amorphous Si<sub>3</sub>N<sub>4</sub> with 4.3×10¹⁴ cm⁻² NH<sub>2</sub> and 4.3×10¹⁴ cm⁻² NH, RuO4 adsorbed on a full inhibitor layer of 1,2,4-triazole (bound by triazole + NH2* → C2H2N3* + NH3; 3.4 per nm²), less one molecule per cell,, 1.16 nm² supercell | rev-vdW-DF2//r2SCAN+rVV10 (remark: not checked against measurements; one patch of a glass that a learned potential made; the slab has a lower form) | energy of molecular adsorption, with negative values meaning bound: -0.52 eV
clean TiN(100), reaction ZrCl4 → ZrCl3* + Cl*, A = 1.16 nm², P = 10 Pa | transition-state theory on rev-vdW-DF2//r2SCAN+rVV10 (remark: this method missed its lab check on sticking probabilities; the product can fall back, so it assumes a further step that takes 1 s) | log10(r<sub>net</sub> / s⁻¹) per site at 150 °C, competing reactions neglected: -14.8 | log10(r<sub>net</sub> / s⁻¹) per site at 250 °C, competing reactions neglected: -11.8 | log10(r<sub>net</sub> / s⁻¹) per site at 350 °C, competing reactions neglected: -9.7 | log10(r<sub>net</sub> / s⁻¹) per site at 450 °C, competing reactions neglected: -8.2
adsorbate-free anatase TiO<sub>2</sub>(101), etch step CF4(g) → CF3 (on 1 O) + F (on 1 Ti) (CF4 breaking its C-F bond), 1.16 nm² surface cell | HSE06-D3(BJ)//r2SCAN+rVV10 (remark: not checked against measurements) | barrier height measured from the adsorbed state: 2.65 eV | saddle-point energy relative to the separated reactants: 2.43 eV | reverse activation energy: 3.63 eV | overall energy barrier (largest energy rise from any state to any later state): 2.65 eV
(011) surface of non-polar orthorhombic (Pbcn) Hf0.5Zr0.5O2, bare, lowest termination found | r2SCAN+rVV10 (remark: not checked against measurements) | surface energy: 1.94 J/m²
Al (space group Fm-3m), Cu on one Al site paired with S displaced from the center of a second, vacant Al site, 108-site supercell, pair separation 2.34 Å, lattice-site separation 2.82 Å, no common host neighbors, S coordinated by 4 Al | r2SCAN meta-GGA | relaxation volume difference ΔΩ<sub>rel</sub> (pair minus sum of isolated defects): 2.2 Å³ | max. displacement of a matrix atom: 0.05 Å | net Bader charge of copper: -1.13 e | d<sub>min</sub>(Cu-Al): 2.48 Å | off-centre shift of copper relative to its lattice site: 0.39 Å | net Bader charge of sulfur: -1.61 e
monoclinic HfO<sub>2</sub> (space group P2<sub>1</sub>/c), point defect Sc<sub>Hf</sub>, total spin moment of 2 μB in the +1 charge state and 1 μB in the 0 charge state | HSE06 hybrid DFT (remark: the same atoms are lower as another defect; the host itself traps this carrier about as well) | (+1/0) charge transition level above the VBM: 0.29 eV | (+1/0) charge transition level below the CBM: 5.43 eV
layered hexagonal (held flat) AlN with B on 8.33% of the cation sites and Lu on 8.33% of the cation sites, stress-free, one quasi-random Al40B4Lu4N48 cell | r2SCAN+rVV10 | effective coordination number of aluminum: 4.3 | mean bond distance of Al to its bonded neighbours: 1.937 Å | effective coordination number of boron: 2.8 | mean bond distance of B to its bonded neighbours: 1.556 Å | effective coordination number of lutetium: 4.5 | mean bond distance of Lu to its bonded neighbours: 2.136 Å
electron-induced heterolytic cleavage GeBr<sub>2</sub>I → GeBr<sub>2</sub>⁺ + I⁻ in the gas phase | r2SCAN-D4//ωB97X-D3(BJ) (remark: not checked against measurements) | thermochemical threshold at 0 K: 7.58 eV
gas-phase dissociative ionization e⁻ + SH(OMe) → S(OMe) + H⁺ + 2 e⁻ | PBE0-D3(BJ)//ωB97X-D3(BJ) (remark: not checked against measurements) | thermochemical threshold at 0 K: 16.78 eV
GaP, O<sub>P</sub>-H<sub>i</sub> associate, ground-state configuration in each charge state | HSE06 hybrid DFT (remark: it may have changed its form; not checked against measurements) | thermodynamic transition level +2/0 above the valence band edge for -2% biaxial strain on (001), in the most stable defect orientation: 0.446 eV | thermodynamic transition level +2/0 above the valence band edge for +2% biaxial strain on (001), in the most stable defect orientation: 0.620 eV
HF attack on a Si(CH<sub>3</sub>)<sub>2</sub>(NH<sub>2</sub>)-NHSiH<sub>3</sub> cluster representing SiCN with Si–N bond rupture in aqueous medium, 1 M etchant, 3 more waters treated explicitly, associative channel | ωB97M-V/SMD//B3LYP-D4 (remark: this method missed its lab check) | electronic energy of the reactant complex relative to the isolated reactants: -70.6 kJ/mol | electronic energy of the first transition state (Si-F bond formation) relative to the separated reactants: -47.1 kJ/mol | electronic energy of INT1 (adduct) relative to the isolated reactants: -98.8 kJ/mol | TS2 electronic energy (H transfer, vs. free reactants): -31.4 kJ/mol | electronic energy of the second reaction intermediate (adduct) measured from the reactants at infinite separation: -37.9 kJ/mol | relative electronic energy of TS3 (Si–N scission with H transfer, separated reactants = 0): -22.5 kJ/mol
BO* + * → B* + O* on Al-terminated θ-CuAl<sub>2</sub>(001), with * a surface site | harmonic transition-state theory on rev-vdW-DF2 (remark: this method missed its lab check on barriers) | log10 of the forward rate constant in s⁻¹ at 200 °C: 5.3 | log10 of the forward rate constant in s⁻¹ at 300 °C: 6.6 | log10 of the forward rate constant in s⁻¹ at 400 °C: 7.4 | lg(k<sub>rev</sub>/s⁻¹) at 300 °C, site-normalised, unit coverages: 0.5